First-principles data

Compound, System, Functional, Remark, ¹⁷O quadrupolar coupling constant C_Q [MHz], η_Q
amorphous InGaZnO4 of low density (4.75 g/cm³), "O atom (bonded to 1 In and 3 Zn; 3.71 Å from the defect) at interstitial H (charge +1; as a hydroxyl; nearest metals In at 2.6 Å, In at 2.6 Å, Zn at 2.8 Å, In at 2.8 Å and Zn at 3.0 Å)", r2SCAN, such values missed their lab check; a learned potential made the glass, 2.92, 0.33